gaseous HfCl4(C2H4) (name: tetrachloro(ethylene)hafnium) was studied in ωB97M-V without VV10//ωB97X-D3(BJ), where its permanent dipole moment (PDM) equals 3.27 D.

Within ωB97X-D3(BJ), gaseous RuH(N(SiH3)2)(C2H5)Cp(CO) (remark: a species has a lower, rearranged form) is found to have an electric dipole magnitude of 5.60 D.

gaseous Ti(C5Me5)F3 was studied in PBE0-D3(BJ), where its dipole moment of the molecule, μ equals 4.54 D, its HOMO level equals -6.97 eV, its theoretical energy difference between the LUMO and the HOMO equals 5.48 eV, its zero-point energy (ZPE) equals 603.6 kJ mol⁻¹, its standard molar entropy at 298 K equals 558 J/(mol K) and its ω of the strongest IR band (harmonic) equals 710 cm-1.

gaseous Mo(iPrCp)2H (name: hydridobis(isopropylcyclopentadienyl)molybdenum) was studied in ωB97M-V without VV10//ωB97X-D3(BJ), where its permanent dipole moment (PDM) equals 0.63 D.

Within rev-vdW-DF2, gaseous Mg(C8H21N2Si)2 (C8H21N2Si has SMILES CN(C)CCC[N-][Si](C)(C)C) (from the crystal with space group P-1, 4 formula units per primitive cell) is found to have a magnitude of the molecular dipole of 6.11 D and an average Mg-N bond distance of 2.104 Å.

gaseous CdH was studied in PBE0-D3(BJ), where its dipole moment of the molecule, μ equals 0.71 D, its HOMO level equals -5.34 eV, its theoretical energy difference between the LUMO and the HOMO equals 2.91 eV, its zero-point energy (ZPE) equals 8.5 kJ mol⁻¹, its standard molar entropy at 298 K equals 212 J/(mol K) and its ω of the strongest IR band (harmonic) equals 1427 cm-1.

Within rev-vdW-DF2, gaseous Ru(C5H4I)(C5H5) (C5H4I has SMILES Ic1cc[cH-]c1) (from the crystal with space group Pc, 4 formula units per primitive cell, hypothetical packing copied from the Fe analogue) is found to have a magnitude of the molecular dipole of 1.89 D and an average Ru-C bond distance of 2.181 Å.

gaseous PH2F (name: fluorophosphine) was studied in ωB97M-V without VV10//ωB97X-D3(BJ), where its permanent dipole moment (PDM) equals 1.34 D and its mean static electronic polarizability volume α′ equals 4.26 Å3.

Within PBE0-D3(BJ), gaseous PCl2(NCO) is found to have a dipole moment of the molecule, μ of 0.62 D, a HOMO level of -8.07 eV, a theoretical energy difference between the LUMO and the HOMO of 6.65 eV, a zero-point energy (ZPE) of 45.7 kJ mol⁻¹, a standard molar entropy at 298 K of 362 J/(mol K) and an ω of the strongest IR band (harmonic) of 2385 cm-1.

gaseous SbEtCl2 was studied in PBE0-D3(BJ), where its dipole moment of the molecule, μ equals 3.08 D, its HOMO level equals -7.47 eV, its theoretical energy difference between the LUMO and the HOMO equals 5.90 eV, its zero-point energy (ZPE) equals 177.2 kJ mol⁻¹, its standard molar entropy at 298 K equals 378 J/(mol K) and its ω of the strongest IR band (harmonic) equals 350 cm-1.

Within PBE0-D3(BJ), gaseous CuCl is found to have a dipole moment of the molecule, μ of 4.89 D, a HOMO level of -7.52 eV, a theoretical energy difference between the LUMO and the HOMO of 4.52 eV, a zero-point energy (ZPE) of 2.5 kJ mol⁻¹, a standard molar entropy at 298 K of 237 J/(mol K) and an ω of the strongest IR band (harmonic) of 414 cm-1.

a two-atom system of uncharged H and Co in free space (positive sign corresponds to δ+ on Co, lowest electronic state obtained) was studied in scalar-relativistic r2SCAN, where its dipole moment μ at an interatomic distance of 0.25 Å equals 0.45 D, its dipole moment μ at an interatomic distance of 0.3 Å equals 0.53 D, its dipole moment μ at an interatomic distance of 0.35 Å equals 0.62 D, its dipole moment μ at an interatomic distance of 0.4 Å equals 0.87 D, its dipole moment μ at an interatomic distance of 0.45 Å equals 0.95 D and its dipole moment μ at an interatomic distance of 0.5 Å equals 1.02 D.